Simulation summary

ZrSiO4 [I41/amd], In migration by the interstitial mechanism, path: the lowest for long-range travel along one line, charge +3; hybrid DFT (HSE06) (remark: a rival form or path lies close; not checked against measurements); pressure derivative of the migration barrier, dE_m/dP: 0.1 Å3; strain derivative of the migration barrier for biaxial strain in the (001) plane (tensile positive): -244 meV/%; strain derivative of the migration barrier for uniaxial stress along [100] (tensile strain positive): -117 meV/%